CuAl (Cmme, No. 67) by BEEF-vdW (remark: doubtful) -> density of states within about 0.2 eV of the Fermi level 0.268 states/eV per atom
Nb3Te2 (I4/mmm) by MN15-L -> density of states within about 0.2 eV of the Fermi level 0.465 states/eV per atom
CoAuBi$_{3}$ (P2$_{1}$/m, No. 11), (001) biaxial strain, ε = +2% by optB88-vdW -> density of states within about 0.2 eV of the Fermi level 0.621 states/eV per atom
PdTeSe (P3m1, No. 156) by OFR2 -> density of states within about 0.2 eV of the Fermi level 0.440 states/eV per atom, mean Fermi velocity 5.697 10⁵ m/s
Co4Al3Ge (P4/mmm), -2% biaxial strain in the (001) plane by optB86b-vdW -> density of states within about 0.2 eV of the Fermi level 0.522 states/eV per atom, spin polarisation near the Fermi level 7.71 %, largest spin moment on one atom 0.492 μB
Y$_{2}$HfN (Immm, No. 71) by r2SCAN+D3(BJ) -> density of states within about 0.2 eV of the Fermi level 0.682 states/eV per atom, mean Fermi velocity 2.955 10⁵ m/s
TaC (Cmcm, No. 63), at the lattice parameters of TaB by LDA -> density of states within about 0.2 eV of the Fermi level 0.496 states/eV per atom, mean Fermi velocity 6.510 10⁵ m/s
SrNiAuCd (R3m, No. 160), (11-20) biaxial strain, ε = +1.5% by LDA -> density of states within about 0.2 eV of the Fermi level 0.473 states/eV per atom, mean Fermi velocity 5.274 10⁵ m/s, energy relative to the unstrained cell 2.317 meV/atom, mean in-plane stress, positive in tension 1.181 GPa
Nb$_{2}$Ti$_{3}$Ir (R-3m, No. 166) by SCAN+rVV10 -> density of states within about 0.2 eV of the Fermi level 0.901 states/eV per atom
Sn$_{3}$S$_{2}$Se$_{2}$Te$_{2}$ (P3m1, No. 156) by r2SCAN+rVV10 -> density of states within about 0.2 eV of the Fermi level 0.213 states/eV per atom
TaNb3SbN3 (Cm) by r2SCAN -> density of states within about 0.2 eV of the Fermi level 0.256 states/eV per atom
Ti2Pt2Pd2InAl (P-4m2) by PBEsol -> density of states within about 0.2 eV of the Fermi level 0.778 states/eV per atom, shear modulus (Hill average) 29.21 GPa, Young's modulus (Hill average) 83.13 GPa, elastic constant C11 252.5 GPa, elastic constant C12 109.6 GPa, elastic constant C13 171.2 GPa